Calculated properties

When a recoiling Sb atom in GaSb (F-43m) (bonded to 4 Ga, 144-atom cell at 0 K, kicked along [0.17 -1 0.01], 48° from pointing at a bonded neighbour, on a line that passes 1.8 Å from the Ga atom 4.8 Å ahead, one trajectory after a recoil of 15.7 eV) is calculated with PBEsol on r2SCAN geometries (remark: not checked against measurements), the trajectory's peak potential energy above that of the defect-free crystal is 11.01 eV.
When a recoiling Ga atom in GaP (F-43m) (bonded to 4 P, 144-atom cell at 0 K, kicked along [0.27 -0.77 1], 48° from pointing at a bonded neighbour, on a line that passes 0.9 Å from the Ga atom 3.8 Å ahead, one trajectory after a recoil of 13.1 eV) is calculated with RPBE on r2SCAN geometries (remark: not checked against measurements), the trajectory's peak potential energy above that of the defect-free crystal is 9.17 eV.
When a recoiling S atom in WS2 (2H polytype, bonded to 3 W, 150-atom cell at 0 K, at r2SCAN+rVV10's lattice, kicked along [-1 0.04 0.96 0.42], 4° from pointing at a bonded neighbour, on a line that passes 0.2 Å from the W atom 2.4 Å ahead, one trajectory after a recoil of 17.2 eV) is calculated with RPBE on r2SCAN geometries (remark: not checked against measurements), the trajectory's peak potential energy above that of the defect-free crystal is 15.17 eV.
When the O primary knock-on atom (PKA) in HfO2 (baddeleyite-type P2_1/c (a < b < c, β = 99°), 3-fold coordinated by Hf, 192 atoms, T = 0 K, PKA direction [1 -0.98 0.34], 17° from the direction toward a bonded neighbour, passing 0.6 Å from the Hf atom 2.0 Å ahead, one run at E_PKA = 42.8 eV) is calculated with PBEsol on r2SCAN geometries (remark: not checked against measurements; the pseudopotentials are a few % off in the closest collision), the trajectory's peak potential energy above that of the defect-free crystal is 31.29 eV.
When the N primary knock-on atom (PKA) in GaN (P63mc, No. 186) (wurtzite-type, 192-atom supercell at 0 K, one trajectory, recoil atom 4-fold coordinated by Ga, launched with 32.6 eV along [0.11 0.08 -0.19 -1], 10° from head-on with a bonding partner, Ga atom 1.9 Å along the launch line and 0.3 Å off it) is calculated with HSE06 on r2SCAN geometries (remark: not checked against measurements), the trajectory's peak potential energy above that of the defect-free crystal is 26.34 eV.
We ran DFT (r2SCAN) on a recoiling Sb atom in Sb2Te3 (tetradymite structure, bonded to 6 Te, 140-atom cell at 0 K, at r2SCAN+rVV10's lattice, kicked about 3° off [11-20], 43° from pointing at a bonded neighbour, on a line that passes 0.2 Å from the Sb atom 4.3 Å ahead, one trajectory after a recoil of 7.57 eV) (remark: not checked against measurements) and found that its trajectory's peak potential energy above that of the defect-free crystal is 5.91 eV.
We ran r2SCAN molecular dynamics on the W primary knock-on atom (PKA) in WSe2 (2H polytype (6 Se neighbours), 150-atom box at 0 K on the r2SCAN+rVV10 lattice, knock-on velocity parallel to [-1 0.5 0.5 0.29], 24° from head-on at a bonded neighbour, clearing the Se atom 2.3 Å ahead by 1.0 Å, single 35.7 eV knock-on run) and found that its PE at 8.6 fs, referenced to the perfect lattice is 3.38 eV, its PE at 12.52 fs, referenced to the perfect lattice is 7.08 eV, its PE at 19.11 fs, referenced to the perfect lattice is 11.68 eV, its PE at 28.5 fs, referenced to the perfect lattice is 8.82 eV, its PE at 41.65 fs, referenced to the perfect lattice is 11.00 eV and its PE at 63.11 fs, referenced to the perfect lattice is 17.35 eV.
We ran r2SCAN molecular dynamics on the O primary knock-on atom (PKA) in InGaZnO4 (layered, Ga/Zn-ordered structure, axes b < a < c, bonded to 3 In and 1 Zn, 182-atom cell at 0 K, kicked along [-0.12 -1 0.98], 48° from pointing at a bonded neighbour, on a line that passes 0.6 Å from the Ga atom 4.5 Å ahead, one trajectory after a recoil of 15.7 eV) (remark: may be off, as a trajectory didn't conserve energy well) and found that its PE at 314.39 fs, referenced to the perfect lattice is 9.11 eV and its PE at 468.13 fs, referenced to the perfect lattice is 8.52 eV.
When the O primary knock-on atom (PKA) in Si2N2O (sinoite lattice with c < b < a, 2-fold Si-coordinated site, cell size 200 atoms, temperature 0 K, [-0.39 1 -0.21] knock-on, 48° off the vector to a bonded neighbour, N atom 2.6 Å ahead with a lateral offset of 0.6 Å, one simulation with 22.6 eV transferred to the struck atom) is calculated with r2SCAN molecular dynamics, the PE at 312.36 fs, referenced to the perfect lattice is 12.90 eV.
When the Sb primary knock-on atom (PKA) in AlSb (F-43m, No. 216) (E_PKA = 14.3 eV, one run, T = 0 K, 144 atoms, CN = 4 (Al), initial velocity along [1 0.08 0.09], 55° off the PKA→bonded neighbor vector, impact parameter b = 1.6 Å to Al 4.9 Å ahead) is calculated with r2SCAN molecular dynamics, the PE at 861.98 fs, referenced to the perfect lattice is 9.26 eV.
When the B primary knock-on atom (PKA) in BN (h-BN structure, bonded to 3 N, 192-atom cell, 0 K, r2SCAN+rVV10 lattice parameters, PKA direction [1 -0.49 -0.51 -0.02] in four-index notation, 31° off-bond, 0.1 Å impact parameter on the B atom 2.5 Å ahead, individual trajectory, recoil energy 67.5 eV) is calculated with r2SCAN molecular dynamics, the PE at 258.15 fs, referenced to the perfect lattice is 22.21 eV.
When the Al primary knock-on atom (PKA) in AlF3 (α-AlF3, 6 F neighbours, 176-atom supercell at 0 K, PKA direction [-0.28 1 -0.72 -0.28], 24° from the closest bond direction, impact parameter 0.8 Å with the F atom 1.6 Å ahead, single trajectory at E_PKA = 74 eV) is calculated with RPBE on r2SCAN geometries (remark: not checked against measurements), the trajectory's peak potential energy above that of the defect-free crystal is 45.37 eV.